At the r2SCAN meta-GGA level, SnS-structured monolayer SnSe (relaxed from an initially polar configuration at a biaxial strain of -2%) (remark: not checked against measurements) shows a calculated energy band gap of 1.2 eV.